Calculated properties

Nb₇C₂N₅ (space group Immm, #71), Immm ordered phase, 48% dissimilar pairs by MACE-MPA-0 (machine-learned potential) → lowest zone-center optical phonon frequency (negative if imaginary) -47.51 cm-1
Sn₂Si₁₁C (space group Imm2, #44) by PBEsol → formation energy per atom 0.23 eV per atom
Cu2BrI, sheet by PBEsol (remark: doubtful) → conduction band minimum below the vacuum level 3.38 eV
InAl₅PSb₅ (space group P3m1, #156) by r2SCAN-L → volume 28.6 Å^3/atom
PbMn₂Cl₆ (space group P3̄1m, #162), +1% strain applied along the [0001] axis by r2SCAN → total magnetic moment per atom 1.11 μ_B/atom
AuSb3O6 (space group P2/m) by PBEsol (remark: doubtful: the gap is so narrow that the bands may be inverted) → conduction-band effective mass 0.93 m0
Cu₂SnC₂ (space group Imm2, #44) by r2SCAN+rVV10 → formation energy per atom 1.05 eV per atom
Rb₂LaInO₄ (space group P2/m, #10) by PBEsol → conduction-band effective mass 0.31 m0
FeIr₃ (space group Pm3̄m, #221) by PBEsol+DMFT → largest screened d-shell local moment in the paramagnetic phase 0.835 μ_B, maximum short-time (τ = 0) d-shell moment 2.047 μ_B, quasi-particle mass in units of the bare band mass 1.414
TiV₂Cr (space group Immm, #71) by MACE-MPA-0 (machine-learned potential) → Voigt–Reuss–Hill shear modulus 38.84 GPa, E_VRH 107.4 GPa, Poisson's ratio (Hill) 0.383, speed of sound (longitudinal, polycrystalline) 5.776 km/s, polycrystalline transverse sound velocity 2.520 km/s, Debye temperature derived from elastic moduli 354.1 K
Y3RhPd2Ga3 (space group P-62m) by r2SCAN → average DOS within approximately ±0.2 eV of the Fermi level 0.669 states/eV per atom
Cd2Sn2PSb3 (space group C2), +1.2% biaxial strain in the (001) plane by r2SCAN → lattice constant a 14.22 Å, b 6.513 Å, unit-cell edge length c 6.313 Å, volumetric mass density 5.441 g/cc, average distance from each atom to its closest neighbor 2.677 Å, shortest Sn–X distance (X in the first shell) 2.576 Å
KAgH3 (space group I4/mmm) by HSEsol → calculated minimum direct band gap 1.056 eV, hole effective mass (harmonic mean over directions) 0.236 m0
TaCo (space group P4/mmm) by r2SCAN → average DOS within approximately ±0.2 eV of the Fermi level 0.933 states/eV per atom, mean Fermi velocity ⟨vF⟩ 4.567 10⁵ m/s
rocksalt CdSe, -0.75% strain applied along the [001] axis by WC → average DOS within approximately ±0.2 eV of the Fermi level 0.327 states/eV per atom, mean Fermi velocity ⟨vF⟩ 4.087 10⁵ m/s
NiPd₂Fe (space group P4/mmm, #123), (001)-plane biaxial strain: +1% by MACE-MPA-0 (machine-learned potential) → strain energy 1.565 meV atom⁻¹, average in-plane stress (tensile positive) 1.798 GPa
La₂ScAlO₆ (space group C2/m, #12) by r2SCAN+rVV10 → volume 12.0 Å^3/atom
Hf3TiSe8 (space group R-3m), at 6 GPa by r2SCAN+D3(BJ) → calculated bandgap energy 0.00 eV
PbCdSeTe (space group P2/m, #10) by HSE06 → calculated minimum direct band gap 0.520 eV
Sc2ZrTiCo4 (space group P4/mmm) by PBEsol → c13 100.4 GPa, c33 248.7 GPa, c44 55.11 GPa, largest local spin magnetic moment μ_spin 0.695 μ_B, Poisson's ratio (Hill) 0.315, speed of sound (longitudinal, polycrystalline) 5.737 km/s
Sr₄Ag₆AlGa (space group Fmm2, #42) by HISS → average DOS within approximately ±0.4 eV of the Fermi level 0.477 states/eV per atom
RbPbCl3 (space group R-3) by PET-OMat-S (machine-learned potential) → volume 37.7 Å^3/atom
Fr₂HfH₆ (space group P3̄m1, #164) by PBEsol → hole effective mass (harmonic mean over directions) 0.649 m0
GdCu2 (space group Imma), -1.5% biaxial strain in the (001) plane by r2SCAN → total magnetic moment per atom 2.49 μ_B/atom